Computed values

compound, space group, theory, ΔHf [eV/atom], measured
orthorhombic ordered Cd0.2Zn0.8O, Cmc21, DFT-r2SCAN, -1.54, -
trigonal LiEuAg2P2, P-3m1, DFT-r2SCAN, -0.66, -
orthorhombic CsVWO6, Imma, DFT-r2SCAN, -2.44, -
orthorhombic Y2MoTe3O12, Pnma, HSE06+D3, -2.10, -
RbWOBr4, C2/m, DFT-r2SCAN, -1.36, -
6H-BaTcO3, -, DFT-r2SCAN, -2.43, -
MgGa2Te4, I-4, DFT-HSE06, -0.61, -
Nb3SnC2, P63/mmc, DFT-r2SCAN, -0.53, -
tetragonal LaMnSi, P4/nmm, DFT-PBEsol, -0.48, -
villiaumite (sodium fluoride), -, r2SCAN+rVV10, -2.98, "formation enthalpy = -576.5 kJ/mol (rocksalt, 298 K)"
monoclinic Y12Bi3PaO28, C2/m, r2SCANh, -3.21, -
rhombohedral Sc3RhO6, R-3, DFT-r2SCAN, -3.11, -
beta-dirubidium carbonate, Pnma, DFT-r2SCAN, -1.88, Rb2CO3 (P21/c): formation enthalpy = -273.22 kcal/mol (298 K)
PdHfTe2, Pmna, r2SCAN+rVV10, -0.77, -
thiospinel NiRh2S4, -, DFT-r2SCAN, -0.59, -
tetragonal Hf2ZrGeO8, I-42m, DFT-r2SCAN, -3.29, -